Simulation summary

rhombohedral ordered Na0.5Li0.5Ta0.5Nb0.5S3 [R3]
functional: LDA
remark: doubtful: it includes the strain energy of another functional's geometry
energy of mixing from Li2TaNbS6 and Na2TaNbS6 in the R3 structure: 12.90 meV/atom